First-principles data

compound	symmetry	method	remark	E_f [eV atom⁻¹]
Tl2Bi2Se5	P-3m1	LDA	doubtful: it includes the strain energy of another functional's geometry	-0.3
Nb₃CoNi₂Si₃	P3m1	r²SCAN	-	-0.1
NiPdIn₂	Pmm2	PBEsol	-	-0.3
ordered ZnSe₀.₁₂₅Te₀.₈₇₅	Fmm2	PBEsol+D3	doubtful: it includes the strain energy of another functional's geometry	-0.2
WCoGe	Pnma	r²SCAN	-	0.1
Ti2PdAuGa4	Amm2	WC	doubtful: it includes the strain energy of another functional's geometry	-0.4
Ti3NbSi2	Cmcm	PBEsol	-	-0.7
TiRhCoCd	F4̄3m	PBEsol	-	-0.3
SrCo3O4	Cmmm	r2SCAN-L	doubtful: it includes the strain energy of another functional's geometry	-1.4
C32H34N2O2Te2	P-1	r2SCAN+D3(BJ)	-	-0.1
SrPdFeP₂	F222	PBEsol	-	-0.8
MnHfF6	R-3	r²SCAN	doubtful: it includes the strain energy of another functional's geometry	-3.6
FeCoB2	Amm2	PET-OMat-S (machine-learned potential)	-	-0.4
Fr₃HI₂	P3̄m1	r2SCAN+SOC	-	-1.2
Ti₈Ru₃Ag	P4/mmm	HSE06	-	-0.5
TaV₂C₂	P6₃/mmc	PBEsol	-	-0.4